First-principles data

formula; space group; system; theory; remark; result
trigonal AgCu2Pd3; #164; under +3.6% shear between [11-20] and [0001]; vdW-DF-cx; -; DOS near EF (about ±0.2 eV) 0.473 states/eV per atom
hexagonal ordered AuGa0.5Al0.5O2; #187; -; DFT-HSE06; -; calculated E_gap 1.24 eV
TiIrPdCu; F-43m; -; DFT-HSE06; -; "DOS near EF (about ±0.2 eV) 0.235 states/eV per atom; mean magnitude of the group velocity on the Fermi surface 4.705 10⁵ m/s"
monoclinic GeK3Se3; #12; -3.6% (010) biaxial strain; DFT-r2SCAN; -; total (electronic + ionic) dielectric constant 7.9
monoclinic ordered LiIn0.5Al0.5Se1.5S0.5; #8; -; PET-MAD-S 1.6 (machine-learned potential); -; "transverse acoustic velocity vT in polycrystalline form 2.292 km/s; θD from the mean sound velocity 265.6 K"
Ca2CdWO6; R3; -; DFT-r2SCAN; -; volume 13.1 Å^3/atom
tetragonal BCu2Se4Tl; #82; -; r2SCAN0; -; calculated E_gap 1.91 eV
CoNi2Cu; R-3m; -; PET-OMat-S (machine-learned potential); -; volume 11.0 Å^3/atom
monoclinic Se2SnTe2Zr; #10; -; r2SCAN+rVV10; without LO-TO splitting; highest-frequency Γ mode without LO–TO splitting 230 cm⁻¹
PtTe; R3m; -; DFT-r2SCAN; -; formation energy from the elements -0.29 eV per atom
orthorhombic ordered Si0.5Ge0.5; #51; +3% (010) biaxial strain; revM11; -; calculated lowest direct band-gap energy E_dir 4.805 eV
rhombohedral F6IrK; #166; -; SevenNet-0 (machine-learned potential); -; B0 17 GPa
Pt2In2Sn; P-3m1; -; DFT-PBEsol; without LO-TO splitting; highest-frequency Γ mode without LO–TO splitting 174 cm⁻¹
cubic CuNbRh2; #225; -; DFT-PBEsol; -; "elastic stiffness c44 125.2 GPa; Drude plasma energy ħω_p averaged over directions 3.565 eV; bulk resistivity × MFP, directional mean 20.62 10⁻¹⁶ Ω m²; VRH Poisson's ratio 0.418"
monoclinic ordered Rb2PdSe0.5S1.5; #8; -; DFT-r2SCAN; -; "orientationally averaged electronic relative permittivity εr,∞ 5.238; static refractive index n(0) averaged over directions 2.289"
cubic Bi3In4Sb; #215; -; DFT (LDA); -; excess enthalpy over a mechanical mixture of F-43m InSb and F-43m InBi 3.496 meV per atom